r2SCAN+rVV10 gives SiTeO5 in P212121 a formation energy of -1.86 eV per atom. r²SCAN gives LiBaAs(11-23) in P-6m2 a surface energy of 0.64 J/m².